* (2×1) reconstruction of clean Ge(001), band of the twist of SiH2 bonded to Ge and Si (mixed with the rock of SiH3 bonded to Si; wag of SiH2 bonded to Ge and Si; one mode per cell) at the reacting site after the step Si2H6(g) → Si2H5* + H* (at neighbouring atoms of two dimers in one row (bare Ge and bare Ge)), 2.6 nm² cell: PBEsol (remark: not checked against measurements; the product may have lower forms; rough, from few k-points) in-plane IR intensity per cell (x + y) 34 km/mol
* Q³ α-cristobalite SiO2(101) surface (4.9 SiOH nm⁻²), band of the O-H stretch of weakly hydrogen-bonded OH bonded to Si (one mode per cell) at the reacting site before the step O-H* + Ru(EtCp)(dmpd) → O-Ru(EtCp)* + Hdmpd (dmpd = 2,4-dimethylpentadienyl), 1.6 nm² cell: PBEsol (remark: not checked against measurements; rough, from few k-points) in-plane IR intensity per cell (x + y) 540 km/mol
* clean Si(001)-2×1, band of the antisymmetric Si-H stretch of SiH2 bonded to two Ge (one mode per cell) at the reacting site after the step SiH2(g) → SiH2* (at neighbouring atoms of two dimers in one row (bare Ge and bare Ge)), 2.4 nm² cell: PBEsol (remark: not checked against measurements; the product may have lower forms; rough, from few k-points) in-plane IR intensity per cell (x + y) 30 km/mol
* NH2/H-terminated AlN(10-10) (one NH2 on each surface Al, one H on each surface N), band of the N-H stretch of hydrogen-bonded NH bonded to three Al (one mode per cell) at the reacting site after the step N-H* + SiMe3(NMe2) → N-SiMe3* + HNMe2, 0.9 nm² cell: PBEsol (remark: not checked against measurements; the product may have lower forms; rough, from few k-points) in-plane IR intensity per cell (x + y) 450 km/mol
* β-Si3N4(0001) functionalized with NH2 at 6.0/nm² and NH at 6.0/nm², band of the N-H stretch of weakly hydrogen-bonded NH bonded to two Si (one mode per cell) at the reacting site before the step N-H* + SiMe3Cl → N-SiMe2Cl* + CH4, 1.5 nm² cell: r²SCAN+rVV10 (remark: not checked against measurements) I_IR per cell (E ⊥ surface) 11 km/mol
* otherwise hydrogen-passivated Si0.25Ge0.75(001)-2×1 surface, band of the rock of SiH3 bonded to Si (mixed with the motion of the slab's own bonds; 4 modes per cell) at the reacting site after the step Si2H6(g) → SiH3* + SiH3* (at the two atoms of one dimer (bare Si and bare Si)), 2.5 nm² cell: PBEsol (remark: not checked against measurements; the product may have lower forms; rough, from few k-points) in-plane IR intensity per cell (x + y) 80 km/mol
* bare monoclinic HfO2 (-111) slab, band of the Si-O stretch of O bonded to two Hf and Si (mixed with the skeletal bend at Si bonded to three C and O; one mode per cell) at the reacting site after the step SiMe3(NMe2) → SiMe3* + NMe2*, 1.3 nm² cell: PBEsol (remark: not checked against measurements; the product may have lower forms) I_IR per cell (E ⊥ surface) 160 km/mol
* H:Si0.5Ge0.5(100)-2×1 with both atoms of every dimer singly H-terminated, band of the symmetric N-C stretch of CH3 bonded to N (mixed with the rock of CH3 bonded to N; 3 modes per cell) at the reacting site after the step Si-H* + Hf(NMe2)4 → Si-Hf(NMe2)3* + HNMe2, 1.2 nm² cell: PBEsol (remark: not checked against measurements; one random arrangement of the alloy; the product may have lower forms; rough, from few k-points) in-plane IR intensity per cell (x + y) 350 km/mol
* clean Si0.75Ge0.25(001)-2×1, band of the Si-H stretch of SiH bonded to Ge and two Si (one mode per cell) at the reacting site after the step GeH4(g) → GeH3* + H* (at the two atoms of one dimer (bare Si and bare Si)), 2.4 nm² cell: PBEsol (remark: not checked against measurements; the product may have lower forms; rough, from few k-points) in-plane IR intensity per cell (x + y) 19 km/mol
* hydroxylated MgO(111), with 13.1 bridging OH per nm², band of the O-H stretch of OH bonded to three Mg (4 modes per cell) at the reacting site before the step O-H* + SiMe3(NMe2) → O-SiMe3* + HNMe2, 0.9 nm² cell: PBEsol (remark: not checked against measurements) I_IR per cell (E ⊥ surface) 9.1 km/mol
* clean Ru(0001), band of the rock of CH3 bonded to N (the highest in wavenumber of 3 such; one mode per cell) at the reacting site before the step NMe2* + H* → HNMe2 (earlier: HNMe2 dissociates at a bond to H), 1.0 nm² cell: PBEsol (remark: not checked against measurements) I_IR per cell (E ⊥ surface) 3.2 km/mol
* hydroxylated α-Al2O3(0001) slab bearing 15.3 bridging OH per square nanometer of surface, band of the O-H stretch of OH bonded to two Al (the higher in wavenumber of 2 such; 3 modes per cell) at the reacting site before the step O-H* + SiCl4 → O-SiCl3* + HCl, 1.4 nm² cell: r²SCAN+rVV10 (remark: not checked against measurements) I_IR per cell (E ⊥ surface) 37 km/mol
* hydroxylated tetragonal SrTiO3(001), SrO-ended, with 3.3 OH that bridge two Sr and 3.3 lattice OH per nm², band of the bend of OH bonded to two Sr and Ti (the lower in wavenumber of 2 such; 4 modes per cell), 1.2 nm² cell: PBEsol (remark: not checked against measurements; the real surface's full reconstruction is left out) I_IR per cell (E ⊥ surface) 0.0 km/mol